DFT results

Compound; Space group; Case; Functional; Result; experiment
rhombohedral Ta3TiC3; R3m, rhombohedral; -; LDA; "lattice constant a 3.072 Å; c-axis lattice parameter 29.79 Å"; -
trigonal Ge2SbGaSe5; P3m1, trigonal; -; rVV10; V/N 25 Å³ per atom; -
wurtzite InN; P63mc; (10-10) surface, 9.3 Å film; optB88-vdW; conduction band minimum below the vacuum level 4.9 eV; InN (P63mc): electron affinity 5.8 eV
monoclinic ordered LuTa0.5Nb0.5O4; P2, monoclinic; neutral Lu-site vacancy (V_Lu) (site 2 of 2), cell size N_atoms = 24; PBE; "total spin moment ms of the cell 3.002 Bohr magnetons; largest on-site spin moment 0.431 Bohr magnetons"; -